First-principles data

r²SCAN run on ZrCo4Al8 (No. 139) (remark: metallic, and in good metals electrons carry most of the heat) finished: bulk over shear modulus = 1.52, longitudinal sound speed = 7.55 km/s, transverse sound speed = 4.47 km/s, mean sound speed = 4.95 km/s, Debye temperature = 619 K, minimum lattice thermal conductivity = 1.6 W/(m K)
r2SCAN+rVV10 run on C11H11F2NO3 (No. 4) finished: field gradient Vzz (N) = -7.13 ×10²¹ V/m², field gradient's asymmetry (N) = 0.43, quadrupole coupling size (N) = 3.52 MHz, highest NQR line (N) = 3.02 MHz
r²SCAN run on HfZrIn2 (No. 123) finished: formation energy = -0.35 eV per atom
r2SCAN+rVV10 shifted to the HSE06 gap run on C7H4N2O2Se (No. 4) finished: refractive index at 589 nm (nearly perpendicular to the bc plane) = 1.74, refractive index at 589 nm (along b) = 2.20, refractive index at 589 nm (at 6° from c) = 2.25